Simulation summary

Formula; Symmetry; System; Method; Remark; Result
TaSi (001); P213; d_slab = 5.0 Å; PBEsol; -; density of states within about 0.2 eV of the Fermi level 0.645 states/eV per atom
CoRu5Nb4 (100); C2/m; d_slab = 13.3 Å; r2SCAN; -; density of states within about 0.2 eV of the Fermi level 0.665 states/eV per atom
Pt4SSe4Te3; Pm; isolated sheet, number of layers: 2; rVV10; -; density of states within about 0.2 eV of the Fermi level 0.301 states/eV per atom
Li2PtAl; F-43m; (110) surface, 12.7 Å film; PBEsol; -; density of states within about 0.2 eV of the Fermi level 0.380 states/eV per atom
RhRu3; Imm2; -; r2SCAN; -; "density of states within about 0.2 eV of the Fermi level 0.865 states/eV per atom; mean Fermi velocity 5.346 10⁵ m/s"
InCoRhSc (110); F-43m; d_slab = 6.6 Å; r²SCAN+rVV10; doubtful; density of states within about 0.2 eV of the Fermi level 0.652 states/eV per atom
Zn5Mn2 (100); C2/c; d_slab = 11.7 Å; HISS; not the ground state; "density of states within about 0.2 eV of the Fermi level 0.291 states/eV per atom; spin polarisation near the Fermi level -23.94 %; largest spin moment on one atom 4.337 μB"
InTi4MgN2 (11-20); P-6m2; d_slab = 7.6 Å; LDA; -; density of states within about 0.2 eV of the Fermi level 0.805 states/eV per atom
AuRu2Ti3 (101); P4/mmm; d_slab = 11.6 Å; vdW-DF2; -; density of states within about 0.2 eV of the Fermi level 0.867 states/eV per atom
Nb2Ti3C4 (001); C2/m; d_slab = 6.5 Å; HISS; -; density of states within about 0.2 eV of the Fermi level 0.513 states/eV per atom
Cu2YLaSi2; -; film, in (11-20) orientation,, approximately 8 Å thick, indexed in the unit cell of the ordered structure; PBEsol; -; density of states within about 0.2 eV of the Fermi level 0.428 states/eV per atom
Pd8SbTe2; -; (100) film, about 7 Å thick (on the ordered crystal's own axes), with Se for the outermost Te; r2SCAN; -; density of states within about 0.2 eV of the Fermi level 0.378 states/eV per atom
Cr5W; C2/m; -; PBEsol; -; "density of states within about 0.2 eV of the Fermi level 0.683 states/eV per atom; shear modulus (Hill average) 129.6 GPa; Young's modulus (Hill average) 337.7 GPa; Poisson's ratio (Hill average) 0.302; longitudinal speed of sound in a polycrystal 6.684 km/s; transverse speed of sound in a polycrystal 3.558 km/s"
Sn4Cu2Ag (10-11); R-3m; d_slab = 7.4 Å; PBEsol; -; density of states within about 0.2 eV of the Fermi level 0.405 states/eV per atom
SnRhRuY (110); F-43m; d_slab = 4.6 Å; LDA; doubtful; density of states within about 0.2 eV of the Fermi level 0.803 states/eV per atom
NiPt2PdGe2; P3m1; -; r2SCAN; -; density of states within about 0.2 eV of the Fermi level 0.360 states/eV per atom
LaPtGe3; P2/m; (100) surface, 12.7 Å film; HISS; -; density of states within about 0.2 eV of the Fermi level 0.302 states/eV per atom
Pt2Ca (10-10); P63/mmc; d_slab = 4.6 Å; r2SCAN; -; density of states within about 0.2 eV of the Fermi level 0.839 states/eV per atom
Ga2PtRhCa (100); P4/nmm; d_slab = 6.4 Å; HSE06; doubtful; density of states within about 0.2 eV of the Fermi level 0.233 states/eV per atom
Mo6Ta (11-20); R-3; d_slab = 11.8 Å; WC; -; density of states within about 0.2 eV of the Fermi level 0.813 states/eV per atom
Ag2Pt3 (110); I4/mmm; d_slab = 3.9 Å; HSE06; doubtful; density of states within about 0.2 eV of the Fermi level 0.547 states/eV per atom
Ga6NiLa2 (110); Fm-3m; d_slab = 12.5 Å; PBEsol; -; density of states within about 0.2 eV of the Fermi level 0.513 states/eV per atom
Al8Ir2Ge (010); C2/m; d_slab = 21.4 Å; SCAN+rVV10; -; density of states within about 0.2 eV of the Fermi level 0.290 states/eV per atom
GaZn8Ag2 (001); C2/m; d_slab = 6.3 Å; r2SCAN; doubtful; density of states within about 0.2 eV of the Fermi level 0.250 states/eV per atom
NbZrHf2N4 (11-20); P-6m2; d_slab = 7.7 Å; r2SCAN; -; density of states within about 0.2 eV of the Fermi level 0.413 states/eV per atom
CuRbFCl2 (100); I4/mcm; d_slab = 14.6 Å; PBEsol; doubtful: the k-mesh, or the interpolation on it, may be too coarse; density of states within about 0.2 eV of the Fermi level 0.214 states/eV per atom
Zr2O (11-20); P-3m1; d_slab = 4.9 Å; r2SCAN; -; density of states within about 0.2 eV of the Fermi level 0.789 states/eV per atom
InHf5; P-62m; -; HSE06; -; density of states within about 0.2 eV of the Fermi level 0.506 states/eV per atom
Pt2Ta (001); Pnma; d_slab = 12.8 Å; PBEsol; -; density of states within about 0.2 eV of the Fermi level 0.496 states/eV per atom
In3Ir2 (0001); P-3m1; d_slab = 22.0 Å; v2-sregTM; -; density of states within about 0.2 eV of the Fermi level 0.553 states/eV per atom
La6PAs5 (010); C2/m; d_slab = 6.5 Å; PBEsol; -; density of states within about 0.2 eV of the Fermi level 0.579 states/eV per atom
CuTi2H2; I4/mmm; -; r²SCAN+rVV10; -; density of states within about 0.2 eV of the Fermi level 0.599 states/eV per atom